HSE predicts that Pb2Cd2SnSe5 (R3m) (R3m order with 12% unlike pairs) (remark: doubtful: it includes the strain energy of another functional's geometry) has a total energy with respect to the R-3m configuration with 0% unlike-atom pairs of 0.143 meV/atom.
HSE predicts that AlIn2Sc2N5 (R3m) (25% unlike-species pairs, R3m ordering) (remark: doubtful: it includes the strain energy of another functional's geometry) has a total energy with respect to the R-3m configuration with 0% unlike-atom pairs of 9.141 meV/atom.
rev-vdW-DF2 gives InScSeTe2 (R3m) a total energy with respect to the R-3m configuration with 0% unlike-atom pairs of 15.03 meV/atom.
HSE gives Ti2WZr2C5 (R3m) (12% unlike-species pairs, R3m ordering) (remark: doubtful: it includes the strain energy of another functional's geometry) a total energy with respect to the R-3m configuration with 0% unlike-atom pairs of 2.519 meV/atom.